DFT results

non-crystalline SiO₂ with 4.1 surface OH groups per square nanometer, reaction O-[C3H9Si]* + MoOF4 → O-MoOF3* + [C3H9Si]F at a full inhibitor layer of (dimethylamino)trimethylsilane (bound by SiMe3(NMe2) + H* → SiC3H9* + C2H7N; 2.8 per nm²), less one molecule per cell,, surface cell area 1.45 nm², p = 10 Pa / transition-state theory on rev-vdW-DF2//r2SCAN+rVV10 (remark: not checked against measurements; one patch of a glass that a learned potential made; the slab has a lower form; with estimated vibrations) / log10 of net reaction events per site per second at 250 °C, disregarding competing reactions -10.4 / log10 of net reaction events per site per second at 400 °C, disregarding competing reactions -8.1 / log10 of net reaction events per site per second at 550 °C, disregarding competing reactions -6.6
amorphous Si3N4 with 4.3 NH2 and 4.3 NH per nm², reaction N-H* + Hf(NMe2)4 → N-Hf(NMe2)3* + HNMe2 (Hf(NMe2)4 = tetrakis(dimethylamido)hafnium) at a full inhibitor layer of hexafluoroacetylacetone (enol) (bound by Hhfac + NH2* → C5HO2F6* + NH3; 1.7 per nm²), 1.16 nm² cell, gas at 10 Pa / transition-state theory on rev-vdW-DF2//r2SCAN+rVV10 (remark: not checked against measurements; its edge-sharing tetrahedra may be unusually reactive; one patch of a glass that a learned potential made; the slab has a lower form; with estimated vibrations) / log10 of net reaction events per site per second at 150 °C, disregarding competing reactions -26.3 / log10 of net reaction events per site per second at 250 °C, disregarding competing reactions -22.6 / log10 of net reaction events per site per second at 350 °C, disregarding competing reactions -20.0
bare ruthenium(0001), reaction MoO2Cl2 → MoOCl2* + O* at a full inhibitor layer of pyridine (bound by pyridine → pyridine*; 2.5 per nm²), surface cell area 1.57 nm², p = 10 Pa / transition-state theory on rev-vdW-DF2//r2SCAN+rVV10 (remark: not checked against measurements; the product can fall back, so it assumes a further step that takes 1 s; with estimated vibrations) / log10 of net reaction events per site per second at 250 °C, disregarding competing reactions -8.3 / log10 of net reaction events per site per second at 400 °C, disregarding competing reactions -6.9 / log10 of net reaction events per site per second at 550 °C, disregarding competing reactions -7.9